DFT results

r²SCAN gives TiHfCSi (space group Pm, No. 6) (under biaxial strain of +2% in the (100) plane) an a of 4.782 Å, a cell parameter along the b axis of 3.308 Å, a unit-cell parameter c of 7.426 Å, a density ρ of 7.620 g/cm³, a mean NN distance of 2.245 Å and a shortest bond length from Ti to its first coordination sphere of 2.165 Å. r²SCAN predicts that InAs (space group P6₃/mmc, No. 194) has a bulk modulus B0 of 70 GPa. In the lab, InAs (cubic, F-43m) shows a bulk modulus of 58 GPa.